compound  symmetry  case  theory  remark  result
Eu2Zn2GeSn  P-6m2  -  PBEsol  without LO-TO splitting  maximum zone-center phonon frequency (no LO-TO splitting) 221 cm⁻¹
Ga4NP2Sb  Pmm2  -  PET-MAD-S 1.6 (machine-learned potential)  -  θD from the mean sound velocity 351.5 K
Ta2Nb2MoP5  P-6m2  ordering with P-6m2 symmetry, 7% of pairs unlike  r2SCAN  -  E_f -1.0 eV atom⁻¹
Co7Ni2Cu  P3m1  under 4 GPa pressure  PBEsol  -  mean atomic volume 10 Å³/atom
Cd5HgS3TeSe2  Cm  (001) plane strained biaxially by -2.4%  GW (G0W0 from r²SCAN)  -  calculated direct band gap 1.034 eV
HfNi4S4  I-42m  +1% biaxial strain in the (110) plane  HSE06  -  mean atomic volume 17 Å³/atom
In3ScO6  R-3  -  LAK  -  me* 0.28 m0
Nb8Mn  I4/mmm  -  PET-OMat-S (machine-learned potential)  -  elastic tensor component C44 8.56 GPa; Poisson's ratio νH in the Hill approximation 0.442; aggregate compressional wave velocity VP 4.948 km s⁻¹; vt (polycrystal) 1.598 km s⁻¹; θD from the mean sound velocity 208.6 K